Relaxed structures from a DFT study of Pd on Mo's site at the 1/2⟨111⟩ 71° mixed dislocation in Mo (Im-3m)

They can include metastable forms and reference structures, such as a clean host or a free molecule. Learned potentials proposed many of the starting structures, and made any amorphous part.

The defect in the dipole's cell (Mo608Pd), relaxed in PBEsol with the first 420 atoms held:
609
Lattice="37.2058 0 -0.4518 1.2365 31.0146 0.4354 0 0 8.1315" pbc="T T T"
Mo 36.503 13.11 -0.17
Mo 28.993 4.07 -0.117
Mo 36.82 4.25 -0.085
Mo 21.181 4.267 -0.144
Mo 25.13 6.333 -0.12
Mo 32.86 6.316 -0.112
Mo 17.371 6.608 -0.111
Mo 28.992 8.49 -0.117
Mo 36.648 8.634 -0.127
Mo 21.357 8.67 -0.1
Mo 32.789 10.741 -0.128
Mo 25.204 10.775 -0.101
Mo 28.992 12.929 -0.115
Mo 21.506 13.174 -0.055
Mo 13.905 9.036 0.001
Mo 17.725 11.089 -0.047
Mo 14.124 13.567 0.037
Mo 17.855 15.637 0.018
Mo 10.41 11.468 0.111
Mo 10.399 15.875 0.106
Mo 6.924 9.01 0.228
Mo 6.688 13.537 0.182
Mo 2.95 15.581 0.2
Mo 3.434 6.584 0.337
Mo 3.089 11.046 0.273
Mo 3.693 2.279 0.429
Mo 7.634 4.643 0.438
Mo 38.205 30.953 0.424
Mo 7.77 0.3 0.521
Mo 15.705 0.194 0.643
Mo 11.747 2.535 0.604
Mo 19.779 2.158 0.719
Mo 15.888 4.507 0.737
Mo 11.963 6.821 0.708
Mo 35.222 15.301 0.719
Mo 35.569 2.031 0.842
Mo 31.592 4.093 0.797
Mo 23.794 4.17 0.767
Mo 27.705 6.286 0.785
Mo 35.445 6.386 0.794
Mo 19.969 6.503 0.786
Mo 31.546 8.502 0.784
Mo 23.896 8.584 0.795
Mo 16.336 8.886 0.841
Mo 27.727 10.72 0.792
Mo 35.31 10.815 0.764
Mo 20.198 10.967 0.831
Mo 31.505 12.939 0.774
Mo 23.987 13.062 0.827
Mo 16.582 13.432 0.902
Mo 20.321 15.509 0.894
Mo 5.072 28.987 0.946
Mo 9.275 9.206 1.041
Mo 12.848 11.391 0.952
Mo 9.16 13.642 1.036
Mo 12.898 15.846 0.98
Mo 16.654 17.957 0.961
Mo 9.136 18.08 1.014
Mo 5.331 20.204 1.024
Mo 12.914 20.298 0.997
Mo 16.745 22.435 0.993
Mo 9.094 22.517 1.004
Mo 5.196 24.632 0.994
Mo 12.935 24.733 1.003
Mo 16.847 26.849 1.021
Mo 9.049 26.926 0.991
Mo 12.955 29.146 1.013
Mo 5.542 11.198 1.137
Mo 5.418 15.718 1.07
Mo 1.664 17.777 1.082
Mo 6.079 6.699 1.244
Mo 1.978 8.735 1.219
Mo 1.771 13.242 1.159
Mo 2.253 4.361 1.279
Mo 2.436 0.066 1.365
Mo 6.379 2.417 1.367
Mo 10.411 0.344 1.469
Mo 10.405 4.759 1.465
Mo 18.37 0.067 1.57
Mo 14.434 2.425 1.569
Mo 37.691 15.438 1.589
Mo 26.396 4.1 1.68
Mo 34.199 4.157 1.712
Mo 18.549 4.379 1.656
Mo 30.28 6.28 1.691
Mo 22.553 6.41 1.687
Mo 14.726 6.717 1.691
Mo 26.442 8.519 1.693
Mo 34.1 8.553 1.686
Mo 18.83 8.77 1.719
Mo 30.258 10.707 1.687
Mo 22.694 10.862 1.719
Mo 26.483 12.975 1.71
Mo 34.012 13.005 1.66
Mo 15.277 11.234 1.798
Mo 19.039 13.299 1.776
Mo 19.135 17.845 1.843
Mo 11.562 9.219 1.891
Mo 11.65 13.653 1.893
Mo 7.902 15.827 1.942
Mo 15.384 15.757 1.855
Mo 11.649 18.09 1.903
Mo 15.437 20.244 1.889
Mo 7.852 20.278 1.916
Mo 3.993 22.384 1.915
Mo 11.648 22.529 1.905
Mo 7.78 24.703 1.9
Mo 15.511 24.686 1.909
Mo 3.821 26.769 1.873
Mo 11.648 26.949 1.905
Mo 7.714 29.086 1.871
Mo 15.577 29.082 1.937
Mo 7.973 11.368 1.982
Mo 4.231 13.387 2.03
Mo 4.138 17.908 1.959
Mo 0.83 6.478 2.149
Mo 4.482 8.855 2.097
Mo 0.609 10.919 2.105
Mo 1.02 2.149 2.216
Mo 4.919 4.491 2.198
Mo 8.834 6.815 2.218
Mo 5.109 0.192 2.293
Mo 9.07 2.532 2.331
Mo 13.05 0.301 2.416
Mo 17.114 2.289 2.507
Mo 13.177 4.653 2.495
Mo 36.503 13.11 2.54
Mo 28.993 4.07 2.593
Mo 36.82 4.25 2.625
Mo 21.181 4.267 2.567
Mo 25.13 6.333 2.59
Mo 32.86 6.316 2.599
Mo 17.371 6.608 2.6
Mo 28.992 8.49 2.594
Mo 36.648 8.634 2.584
Mo 21.357 8.67 2.61
Mo 32.789 10.741 2.583
Mo 25.204 10.775 2.61
Mo 28.992 12.929 2.596
Mo 13.905 9.036 2.712
Mo 17.725 11.089 2.663
Mo 21.506 13.174 2.656
Mo 14.124 13.567 2.748
Mo 17.855 15.637 2.729
Mo 2.414 28.87 2.735
Mo 10.41 11.467 2.822
Mo 10.399 15.875 2.816
Mo 6.629 18.014 2.839
Mo 14.158 18.044 2.789
Mo 2.826 20.1 2.846
Mo 17.947 20.157 2.78
Mo 10.383 20.311 2.812
Mo 6.541 22.465 2.813
Mo 14.199 22.5 2.805
Mo 2.604 24.541 2.802
Mo 10.36 24.739 2.807
Mo 6.441 26.862 2.786
Mo 14.244 26.919 2.819
Mo 10.339 29.147 2.796
Mo 6.924 9.01 2.939
Mo 6.688 13.537 2.893
Mo 2.95 15.581 2.911
Mo 18.212 28.98 2.86
Mo 3.434 6.584 3.047
Mo 3.089 11.046 2.983
Mo 3.693 2.279 3.139
Mo 7.634 4.643 3.148
Mo 38.205 30.953 3.135
Mo 7.77 0.3 3.232
Mo 11.747 2.535 3.315
Mo 15.705 0.194 3.353
Mo 19.779 2.158 3.43
Mo 15.888 4.507 3.448
Mo 11.963 6.821 3.419
Mo 35.222 15.301 3.429
Mo 31.592 4.093 3.508
Mo 23.794 4.17 3.477
Mo 27.705 6.286 3.495
Mo 35.445 6.386 3.505
Mo 19.969 6.503 3.497
Mo 31.546 8.502 3.495
Mo 23.896 8.584 3.505
Mo 27.727 10.72 3.502
Mo 35.31 10.815 3.475
Mo 20.198 10.967 3.542
Mo 31.505 12.939 3.485
Mo 23.987 13.062 3.537
Mo 35.569 2.031 3.553
Mo 16.336 8.886 3.552
Mo 16.582 13.432 3.612
Mo 20.321 15.509 3.605
Mo 12.848 11.391 3.662
Mo 9.16 13.642 3.746
Mo 12.898 15.846 3.691
Mo 16.654 17.957 3.672
Mo 9.136 18.08 3.725
Mo 5.331 20.204 3.735
Mo 12.914 20.298 3.707
Mo 16.745 22.435 3.704
Mo 9.094 22.517 3.714
Mo 5.196 24.632 3.704
Mo 12.935 24.733 3.714
Mo 16.847 26.849 3.732
Mo 9.049 26.926 3.701
Mo 5.072 28.987 3.657
Mo 12.955 29.146 3.724
Mo 9.274 9.205 3.752
Mo 5.542 11.198 3.848
Mo 5.418 15.718 3.78
Mo 1.664 17.777 3.792
Mo 1.978 8.735 3.929
Mo 1.771 13.242 3.869
Mo 2.253 4.361 3.99
Mo 6.079 6.699 3.954
Mo 2.436 0.066 4.075
Mo 6.379 2.417 4.078
Mo 10.411 0.344 4.179
Mo 10.405 4.759 4.176
Mo 18.37 0.067 4.28
Mo 14.434 2.425 4.279
Mo 37.691 15.438 4.299
Mo 26.396 4.1 4.39
Mo 34.199 4.157 4.423
Mo 18.549 4.379 4.367
Mo 30.28 6.28 4.402
Mo 22.553 6.41 4.398
Mo 14.726 6.717 4.402
Mo 26.442 8.519 4.404
Mo 34.1 8.553 4.396
Mo 18.83 8.77 4.429
Mo 30.258 10.707 4.397
Mo 22.694 10.862 4.429
Mo 26.483 12.975 4.42
Mo 34.012 13.005 4.37
Mo 15.277 11.234 4.509
Mo 19.039 13.299 4.487
Mo 11.562 9.219 4.602
Mo 11.65 13.653 4.603
Mo 15.384 15.757 4.565
Mo 19.135 17.845 4.553
Mo 11.649 18.09 4.613
Mo 15.437 20.244 4.6
Mo 7.852 20.278 4.627
Mo 3.993 22.384 4.626
Mo 11.648 22.529 4.616
Mo 7.78 24.703 4.61
Mo 15.511 24.686 4.619
Mo 3.821 26.769 4.584
Mo 11.648 26.949 4.616
Mo 7.714 29.086 4.581
Mo 15.577 29.082 4.647
Mo 7.973 11.368 4.693
Mo 4.231 13.387 4.741
Mo 7.902 15.827 4.653
Mo 4.138 17.908 4.669
Mo 4.482 8.855 4.808
Mo 0.609 10.919 4.816
Mo 1.02 2.149 4.926
Mo 4.919 4.491 4.909
Mo 0.83 6.478 4.86
Mo 8.834 6.815 4.928
Mo 5.109 0.192 5.004
Mo 9.07 2.532 5.041
Mo 13.05 0.301 5.126
Mo 17.114 2.289 5.218
Mo 13.177 4.653 5.205
Mo 28.993 4.07 5.304
Mo 36.82 4.25 5.336
Mo 21.181 4.267 5.277
Mo 25.13 6.333 5.301
Mo 32.86 6.316 5.309
Mo 17.371 6.608 5.31
Mo 28.992 8.49 5.304
Mo 36.648 8.634 5.294
Mo 21.357 8.67 5.321
Mo 32.788 10.741 5.293
Mo 25.204 10.775 5.32
Mo 28.992 12.929 5.307
Mo 36.503 13.11 5.251
Mo 13.905 9.036 5.422
Mo 17.725 11.089 5.374
Mo 21.506 13.174 5.366
Mo 17.855 15.637 5.439
Mo 2.414 28.87 5.445
Mo 10.41 11.467 5.532
Mo 14.124 13.567 5.459
Mo 10.399 15.875 5.527
Mo 14.158 18.044 5.5
Mo 17.947 20.157 5.49
Mo 10.383 20.311 5.522
Mo 6.541 22.465 5.524
Mo 14.199 22.5 5.516
Mo 2.604 24.541 5.512
Mo 10.36 24.739 5.518
Mo 6.441 26.862 5.497
Mo 14.244 26.919 5.529
Mo 10.339 29.147 5.507
Mo 6.924 9.01 5.649
Mo 6.688 13.537 5.603
Mo 2.95 15.581 5.621
Mo 6.629 18.014 5.55
Mo 2.826 20.1 5.556
Mo 18.212 28.98 5.57
Mo 3.089 11.046 5.694
Mo 3.693 2.279 5.85
Mo 3.434 6.584 5.758
Mo 38.205 30.953 5.845
Mo 7.77 0.3 5.942
Mo 7.634 4.642 5.859
Mo 11.747 2.535 6.025
Mo 15.705 0.194 6.064
Mo 19.779 2.158 6.14
Mo 11.963 6.821 6.129
Mo 35.222 15.301 6.14
Mo 31.592 4.093 6.218
Mo 23.794 4.17 6.188
Mo 15.888 4.507 6.158
Mo 27.705 6.286 6.206
Mo 35.445 6.386 6.215
Mo 19.969 6.503 6.207
Mo 31.546 8.502 6.205
Mo 23.896 8.584 6.216
Mo 27.727 10.72 6.213
Mo 35.31 10.815 6.185
Mo 31.505 12.939 6.195
Mo 23.987 13.062 6.248
Mo 35.569 2.031 6.263
Mo 16.336 8.886 6.262
Mo 20.198 10.967 6.252
Mo 16.582 13.432 6.323
Mo 20.321 15.509 6.315
Mo 12.848 11.39 6.373
Mo 12.898 15.846 6.401
Mo 16.654 17.957 6.382
Mo 9.136 18.08 6.435
Mo 5.331 20.204 6.445
Mo 12.914 20.298 6.418
Mo 16.745 22.435 6.415
Mo 9.094 22.517 6.425
Mo 5.196 24.632 6.415
Mo 12.935 24.733 6.424
Mo 16.847 26.849 6.442
Mo 9.049 26.926 6.412
Mo 5.072 28.987 6.367
Mo 12.955 29.146 6.434
Mo 9.274 9.206 6.463
Mo 9.16 13.642 6.457
Mo 5.418 15.718 6.491
Mo 1.664 17.777 6.503
Mo 1.978 8.735 6.64
Mo 5.542 11.198 6.558
Mo 1.771 13.242 6.58
Mo 2.253 4.361 6.7
Mo 6.079 6.699 6.665
Mo 2.436 0.066 6.786
Mo 6.379 2.417 6.789
Mo 10.411 0.344 6.89
Mo 10.405 4.758 6.887
Mo 18.37 0.067 6.991
Mo 14.434 2.425 6.99
Mo 37.691 15.438 7.009
Mo 26.396 4.1 7.101
Mo 34.199 4.157 7.134
Mo 18.549 4.379 7.078
Mo 30.28 6.28 7.113
Mo 22.553 6.41 7.109
Mo 14.726 6.717 7.113
Mo 26.442 8.519 7.115
Mo 34.1 8.553 7.107
Mo 18.83 8.77 7.14
Mo 30.258 10.707 7.108
Mo 22.694 10.862 7.14
Mo 26.483 12.975 7.131
Mo 34.012 13.005 7.081
Mo 15.277 11.234 7.22
Mo 19.039 13.299 7.198
Mo 11.562 9.219 7.313
Mo 11.65 13.653 7.314
Mo 15.384 15.757 7.276
Mo 19.135 17.845 7.264
Mo 11.649 18.09 7.324
Mo 15.437 20.244 7.311
Mo 7.852 20.278 7.338
Mo 3.993 22.384 7.337
Mo 11.648 22.529 7.327
Mo 7.78 24.703 7.321
Mo 15.511 24.686 7.33
Mo 3.821 26.769 7.295
Mo 11.648 26.949 7.327
Mo 7.714 29.086 7.292
Mo 7.973 11.368 7.404
Mo 7.902 15.827 7.364
Mo 4.138 17.908 7.38
Mo 15.577 29.082 7.358
Mo 4.482 8.855 7.519
Mo 0.609 10.919 7.527
Mo 4.231 13.387 7.452
Mo 1.02 2.149 7.637
Mo 4.919 4.491 7.62
Mo 0.83 6.478 7.571
Mo 8.834 6.815 7.639
Mo 5.109 0.192 7.715
Mo 13.05 0.301 7.837
Mo 9.07 2.532 7.752
Mo 17.114 2.289 7.929
Mo 13.177 4.653 7.916
Mo 14.158 18.044 8.211
Mo 17.947 20.157 8.201
Mo 10.383 20.311 8.233
Mo 6.541 22.465 8.235
Mo 14.199 22.5 8.227
Mo 2.604 24.541 8.223
Mo 10.36 24.739 8.229
Mo 6.441 26.862 8.208
Mo 14.244 26.919 8.24
Mo 2.414 28.87 8.156
Mo 10.339 29.147 8.218
Mo 6.629 18.014 8.261
Mo 2.826 20.1 8.267
Mo 18.212 28.98 8.281
Mo 32.738 15.197 -0.155
Mo 25.066 1.931 -0.145
Mo 32.927 1.935 -0.08
Mo 25.257 15.26 -0.069
Mo 21.6 17.716 0.011
Mo 25.351 19.765 -0.015
Mo 21.804 22.247 0.071
Mo 25.924 24.275 0.107
Mo 22.099 26.638 0.137
Mo 26.226 28.57 0.232
Mo 22.276 30.948 0.222
Mo 30.316 26.359 0.289
Mo 30.232 30.673 0.324
Mo 34.272 28.611 0.425
Mo 34.575 24.323 0.546
Mo 35.092 19.826 0.648
Mo 31.478 17.387 0.748
Mo 31.332 21.837 0.729
Mo 27.684 1.871 0.777
Mo 27.744 15.173 0.806
Mo 27.788 19.643 0.83
Mo 24.057 17.581 0.886
Mo 24.292 22.119 0.945
Mo 20.438 20.05 0.957
Mo 1.457 22.282 1.021
Mo 20.673 24.517 1.002
Mo 1.186 26.658 0.961
Mo 24.767 26.497 1.057
Mo 20.866 28.86 1.072
Pd 29.179 24.174 1.162
Mo 28.905 28.464 1.193
Mo 24.942 30.816 1.153
Mo 32.876 30.727 1.27
Mo 33.031 26.387 1.358
Mo 36.952 28.743 1.361
Mo 37.548 19.973 1.514
Mo 33.701 22.016 1.548
Mo 37.214 24.435 1.451
Mo 22.431 2.035 1.641
Mo 33.949 17.488 1.604
Mo 30.3 1.873 1.704
Mo 30.241 15.148 1.68
Mo 26.516 17.449 1.746
Mo 30.216 19.577 1.671
Mo 22.785 15.379 1.768
Mo 22.909 19.923 1.834
Mo 26.719 21.983 1.779
Mo 19.281 22.35 1.888
Mo 23.263 24.405 1.907
Mo 19.462 26.754 1.933
Mo 27.473 26.326 2.029
Mo 23.537 28.722 1.997
Mo 27.597 30.703 2.088
Mo 31.587 28.496 2.179
Mo 35.536 30.83 2.207
Mo 31.884 24.195 2.312
Mo 35.732 26.533 2.302
Mo 36.155 22.164 2.398
Mo 36.408 17.634 2.468
Mo 32.657 19.663 2.509
Mo 25.066 1.933 2.564
Mo 32.928 1.936 2.63
Mo 32.737 15.198 2.555
Mo 25.258 15.261 2.642
Mo 28.991 17.371 2.599
Mo 29.069 21.861 2.602
Mo 21.6 17.717 2.721
Mo 25.359 19.786 2.696
Mo 21.803 22.246 2.78
Mo 25.891 24.288 2.818
Mo 18.089 24.61 2.812
Mo 22.095 26.638 2.847
Mo 26.216 28.58 2.939
Mo 22.276 30.95 2.932
Mo 30.257 26.249 3.037
Mo 30.232 30.672 3.035
Mo 34.268 28.61 3.136
Mo 34.59 24.322 3.258
Mo 35.091 19.826 3.357
Mo 27.684 1.87 3.488
Mo 27.744 15.173 3.516
Mo 31.478 17.385 3.458
Mo 27.783 19.625 3.538
Mo 31.353 21.821 3.452
Mo 24.055 17.579 3.593
Mo 20.439 20.05 3.667
Mo 24.287 22.12 3.659
Mo 1.456 22.282 3.732
Mo 20.668 24.517 3.715
Mo 1.187 26.658 3.671
Mo 28.581 24.206 3.839
Mo 24.758 26.499 3.773
Mo 20.867 28.859 3.783
Mo 28.907 28.467 3.901
Mo 24.943 30.815 3.864
Mo 32.876 30.726 3.98
Mo 33.026 26.386 4.067
Mo 36.955 28.743 4.071
Mo 37.549 19.973 4.225
Mo 37.212 24.434 4.163
Mo 33.949 17.489 4.314
Mo 33.709 22.016 4.262
Mo 30.3 1.874 4.413
Mo 22.433 2.033 4.352
Mo 30.241 15.148 4.391
Mo 30.22 19.563 4.376
Mo 22.785 15.379 4.479
Mo 26.515 17.448 4.453
Mo 22.908 19.923 4.542
Mo 26.715 21.977 4.487
Mo 19.281 22.349 4.599
Mo 23.265 24.407 4.614
Mo 19.461 26.753 4.644
Mo 27.463 26.352 4.743
Mo 23.536 28.725 4.709
Mo 27.592 30.709 4.798
Mo 31.573 28.481 4.879
Mo 35.536 30.83 4.917
Mo 31.854 24.204 5.008
Mo 35.734 26.534 5.013
Mo 36.156 22.163 5.111
Mo 36.407 17.634 5.178
Mo 32.659 19.662 5.223
Mo 25.066 1.932 5.275
Mo 32.925 1.934 5.341
Mo 32.737 15.197 5.266
Mo 28.993 17.368 5.312
Mo 29.056 21.779 5.297
Mo 25.257 15.259 5.352
Mo 21.6 17.716 5.432
Mo 25.352 19.768 5.402
Mo 21.799 22.249 5.491
Mo 25.898 24.29 5.54
Mo 18.087 24.61 5.523
Mo 22.097 26.635 5.56
Mo 22.276 30.948 5.643
Mo 30.242 26.244 5.741
Mo 26.226 28.565 5.659
Mo 30.232 30.671 5.745
Mo 34.273 28.612 5.843
Mo 34.572 24.322 5.969
Mo 35.093 19.825 6.069
Mo 27.685 1.869 6.198
Mo 27.743 15.174 6.226
Mo 31.477 17.384 6.169
Mo 27.784 19.618 6.248
Mo 31.345 21.836 6.165
Mo 24.057 17.579 6.304
Mo 20.439 20.05 6.378
Mo 24.283 22.117 6.363
Mo 1.457 22.283 6.442
Mo 20.668 24.515 6.425
Mo 1.186 26.658 6.382
Mo 28.67 24.136 6.485
Mo 24.764 26.499 6.488
Mo 20.865 28.859 6.493
Mo 28.894 28.481 6.607
Mo 24.944 30.814 6.574
Mo 32.876 30.725 6.688
Mo 33.036 26.388 6.772
Mo 36.953 28.743 6.782
Mo 37.549 19.973 6.936
Mo 37.211 24.434 6.873
Mo 33.949 17.489 7.025
Mo 33.704 22.019 6.974
Mo 30.301 1.875 7.124
Mo 22.432 2.035 7.062
Mo 30.242 15.148 7.102
Mo 30.223 19.565 7.096
Mo 22.785 15.379 7.19
Mo 26.516 17.447 7.168
Mo 26.692 21.944 7.182
Mo 22.906 19.92 7.254
Mo 19.281 22.35 7.311
Mo 23.277 24.408 7.331
Mo 19.461 26.753 7.355
Mo 23.537 28.722 7.419
Mo 27.523 26.301 7.478
Mo 27.594 30.706 7.51
Mo 31.591 28.504 7.587
Mo 35.537 30.832 7.628
Mo 31.835 24.228 7.708
Mo 35.733 26.532 7.723
Mo 36.155 22.165 7.821
Mo 36.408 17.634 7.889
Mo 32.659 19.663 7.931
Mo 28.99 17.372 8.024
Mo 29.002 21.824 8.008
Mo 18.088 24.61 8.234
